AbC/AbC-stacked HfSSe over HfS2 (S, Hf and Se planes from the bottom up), registry given bottom first, anions in caps, strained to a shared lattice constant a | HSE06 on r2SCAN+rVV10 geometries (remark: not checked against measurements) | theoretical VBM–CBM gap 1.4 eV